Computed values

compound  symmetry  system  method  remark  result
pristine tungsten (110) substrate  -  surface W atom (bonded to 10 W, and to 2 C of the adsorbate; 0.1 Å above the adsorbate-free surface's top heavy atom; one of 3 alike) beside intact adsorbed thiophene, at a coverage of 0.88/nm²  r2SCAN on r2SCAN+rVV10 geometries  at best metastable, as a reacted form is lower  Bader charge on W in the ground state 0.32 e; net Bader charge of the core-ionized tungsten atom, core-hole charge included -0.26 e; CLS_max − CLS_min for W 4f7/2 over like atoms (initial state) 0.10 eV
orthorhombic Hf0.5Zr0.5O2 MIM structure (W(001) electrodes, O excess of 6.0 atoms/nm²)  -  W atom (bonded to 14 W at 2.69 to 3.27 Å; 3.2 Å into the electrode from the electrode's outer plane that the polarization points towards) in a stack  r²SCAN  one small model of the interface; the stack has a lower, rebuilt form  Bader charge on W in the ground state 0.05 e
low-cristobalite SiO2 (101) facet terminated by single silanols at 4.9/nm²  -  W atom (bonded to O and 4 F, and to O of the surface) of intact adsorbed WOF4, at a coverage of 0.61/nm²  r2SCAN on r2SCAN+rVV10 geometries  -  Bader charge on W in the ground state 3.19 e
TiSi2 (titanium disilicide)  Fddd  W_Ti center  r²SCAN  -  Bader charge on W 0.14 e; magnetic moment on the W atom 0.0 μB; relaxation volume ΔV_rel -3.0 Å^3; shortest W-Si interatomic distance 2.56 angstrom; shortest W-Ti interatomic distance 3.19 angstrom
hydroxylated monoclinic HfO2(-111), with 2.3 terminal OH and 2.3 bridging OH per nm²  -  W atom (bonded to 6 C) of intact adsorbed W(CO)6, coverage 0.76 per nm²  r2SCAN on r2SCAN+rVV10 geometries  a bond of the surface opens  Bader charge on W in the ground state 1.59 e; net Bader charge of the core-ionized tungsten atom, core-hole charge included 1.30 e; Bader electron gain ΔN of the adsorbate in response to core ionization (overestimates the transferred charge) 0.16
TiB2 (titanium diboride)  P6/mmm  tungsten diffusion via vacancies, substituting for Ti, as a complex with a vacant Ti site  r²SCAN  -  Bader charge on W at the saddle point 0.97 e; magnetic moment of W at the transition state 0.23 μB; defect relaxation volume in the saddle-point configuration 5.9 Å^3; shortest W-B interatomic distance at the saddle point 2.06 angstrom; shortest W-Ti interatomic distance at the saddle point 2.45 angstrom
interstitially incorporated W in amorphous Hf41Si11N48  -  relaxed from the largest voids, site-averaged  r²SCAN  a learned potential made the glass  Bader charge of W at rest 0.50 e; W Bader volume at the local minimum 18.2 Å^3; magnetic moment on W at its relaxed site 0.0 μB; shortest interatomic distance from W after relaxation 2.10 angstrom
W(110)/a-Al2O3/W(110) MIM structure with 6.2 added oxygen atoms per nm²  -  W atom (bonded to 1 O at 2.27 Å, 8 W at 2.60 to 3.40 Å and 1 Al at 2.73 Å; in the electrode's outer plane) in a stack  r²SCAN  one small model of the interface; the stack has a lower, rebuilt form  Bader charge on W in the ground state -0.04 e
Nb4N3  I4/mmm  W_i migration  r²SCAN  -  Bader charge on W at the saddle point 0.18 e; magnetic moment of W at the transition state 0.0 μB; defect relaxation volume in the saddle-point configuration 25.6 Å^3; shortest W-N interatomic distance at the saddle point 2.08 angstrom; shortest W-Nb interatomic distance at the saddle point 2.31 angstrom
RuAl (ruthenium aluminide)  Pm-3m  W_Al at the (112) APB, fault vector 1/2[11-1], slid laterally off the ideal configuration  r²SCAN  -  Bader charge on W at the site closest to the fault plane 0.19 e; nearest-neighbour distance of W at the site closest to the fault plane 2.528 angstrom; tungsten Bader net charge away from the fault (bulk-like site) 0.91 e; nearest-neighbor distance of W far from the fault 2.588 angstrom; relaxation volume at a bulk-like site far from the fault plane 3.4 Å^3
2H-WSe2  P63/mmc  Cl on Se's site, 2H polytype, at the measured lattice, charge +1, atom: W with 1 Cl at 2.47 Å and 5 Se at 2.51 to 2.53 Å, 2.5 Å from the defect  r²SCAN  -  ground-state Bader charge of W 1.11 e; W Bader charge variation ΔQ with respect to the perfect lattice 0.03 e
TiAl3 (titanium trialuminide)  I4/mmm  W_Ti center  r²SCAN  -  Bader charge on W -3.14 e; magnetic moment on the W atom 0.0 μB; relaxation volume ΔV_rel -4.8 Å^3; shortest W-Al interatomic distance 2.69 angstrom
one W atom on free-standing monolayer 1H-MoS2 with two neighbouring empty S columns  -  where it lands  r2SCAN+rVV10  -  Bader charge on the W atom 0.46 e; m_Hirshfeld(W) 0.00 μB; spin moment of the whole cell (N↑ − N↓) 0 μB; nearest-neighbor W–Mo distance 2.43 angstrom; nearest-neighbor W–S distance 2.51 angstrom
W(110)/a-SiO2/W(110) MIM structure with 1.8 added oxygen atoms per nm²  -  W atom (bonded to 1 O at 2.48 Å, 1 Si at 2.53 Å and 9 W at 2.74 to 3.27 Å; in the electrode's outer plane) in a stack  r²SCAN  one small model of the interface; the stack has a lower, rebuilt form  Bader charge on W in the ground state 0.19 e
pristine molybdenum (110) substrate  -  W atom (in F4W; bonded to 4 F, and to Mo of the surface) of the adsorbed product of the step WF5* → WF4* + F* (earlier: WF6 dissociates at its bond to F), at a coverage of 0.89/nm²  r2SCAN on r2SCAN+rVV10 geometries  the product may have lower forms  Bader charge on W in the ground state 1.68 e; net Bader charge of the core-ionized tungsten atom, core-hole charge included 1.33 e; Bader electron gain ΔN of the adsorbate in response to core ionization (overestimates the transferred charge) 1.26
tungstenite (tungsten disulfide)  P6_3/mmc  C_S-N_S, 2H phase, at the experimental lattice parameters, q = -1  r²SCAN  -  avg. Bader charge (3 W sites, 1.9 Å from defect center) 1.59 e; avg. Bader charge (11 S sites, 3.5 Å from defect center) -0.71 e